DFT results

Cs2PbGe (space group Ibca) by HSE06 hybrid DFT => calculated energy gap 1.05 eV
Ba2BiAlO6 (space group No. 225) by QSGW => calculated energy gap 2.72 eV
Ba2SrAg3Cu3Si3Te12 (space group No. 1) by r2SCAN meta-GGA => calculated energy gap 1.25 eV
ordered Ga0.5Al0.5SiAs (space group No. 186) by an optimally tuned hybrid with spin-orbit coupling => calculated energy gap 1.80 eV